First-principles data

| crystal | system | theory | remark | σ of the initial-state N 1s core-level shifts over atoms [eV] |
|---|---|---|---|---|
| Si3N4/GaN(1-100) stack | mean line of the regular N atoms inside the amorphous Si3N4 in a stack | PBEsol on HSE06 geometries | one small model of the interface | 0.28 |
| amorphous HfO2 sandwiched between TaN(001) electrodes with 4.8 additional O atoms/nm² | mean line of the regular N atoms inside the electrode in a stack | PBEsol on r2SCAN geometries | one small model of the interface; the stack has a lower, rebuilt form | 0.13 |